With PBEsol ΔSCF on r2SCAN+rVV10 geometries, we obtain for a surface Ti atom (bonded to 6 O; 1.5 Å below the adsorbate-free surface's top heavy atom) beside intact adsorbed SiF4 on hydroxylated (001) face of anatase-phase TiO2 bearing 4.7 terminal OH groups per square nanometer (coverage 0.78 × 10¹⁴ cm⁻²) (remark: its lab check passed, but had no case like this; the real surface's full reconstruction is left out; less sure for a transition metal in a compound) a ΔBE(Ti 2p3/2) vs. the substrate peak of -0.03 eV.
Calculations on a surface Ti atom (bonded to H and 8 Si, and to Si of the adsorbate; level with the adsorbate-free surface's top heavy atom; one of 2 alike) beside intact adsorbed SiH3 on clean C54-TiSi2(001) slab (coverage 0.64 × 10¹⁴ cm⁻²) with PBEsol ΔSCF on r2SCAN+rVV10 geometries (remark: its lab check passed, but had no case like this; the thin slab distorts; the surface is metastable, as it has a lower form) yield a ΔBE(Ti 2p3/2) vs. the substrate peak of 0.50 eV.